First-principles data

Calculations on Si substituting for Ga (9-fold site) in Nb5Ga4 (P63/mcm) (1 in 16) with DFT-r2SCAN yield a near-Fermi-level density of states (DOS, window half-width ≈ 0.4 eV) of 0.437 states/eV per atom. Calculations on a neutral H interstitial in CdSn7O8 (Pmm2) (32-atom cell) with rVV10 yield a near-Fermi-level density of states (DOS, window half-width ≈ 0.4 eV) of 0.109 states/eV per atom. With DFT (LDA), we obtain for the (11-20) surface of GaAl5 (P-6m2) (8.5 Å film) (remark: doubtful) a near-Fermi-level density of states (DOS, window half-width ≈ 0.2 eV) of 0.368 states/eV per atom. Calculations on ordered Hf0.5Ti1.5P(1 0 0) surface (I4mm) (7.2 Å film) with DFT-HSE06 yield a near-Fermi-level density of states (DOS, window half-width ≈ 0.2 eV) of 0.709 states/eV per atom. Calculations on a substitutional Ga impurity at the Si site in anticotunnite Mg2Si (1 in 16) with DFT-r2SCAN yield a cell parameter a of 7.003 Å, a lattice parameter b of 4.187 Å, a c of 8.017 Å, an avg. dopant–NN distance (9 neighbors) of 2.834 Å and a per-atom volume change ΔV/V0 of 0.230 %. Calculations on a neutral Co antisite on the Zr site in ScZrCoSi2 (C2/m) (30-atom cell) with DFT-r2SCAN yield a near-Fermi-level density of states (DOS, window half-width ≈ 0.4 eV) of 0.513 states/eV per atom, a degree of spin polarisation around EF of 6.45 %, a total spin moment ms of the cell of 5.713 μB and a largest single-site spin moment (m_max) of 1.815 μB. Calculations on a substitutional Zr impurity at the Ti site (site 2 of 3) in Ti5MoCo4 (P4/mmm) (1 in 20) with DFT-r2SCAN yield a substitution energy of 0.5 eV. Calculations on Cu3TeS3F (R3m) with sX-LDA yield a calculated largest Eg near the Fermi energy of 1.270 eV and a calculated E_gap (HOMO-LUMO) of 1.270 eV.